DFT results

Crystal, Symmetry, System, Method, Magnetic moment [μB/atom]
Fe4PtNi3, I4/mmm, on the lattice of Fe4CoNi3, PBEsol, 1.5
orthorhombic Ni₂FeMoP₂, Amm2, (001) plane strained biaxially by +2%, PBEsol, 0.3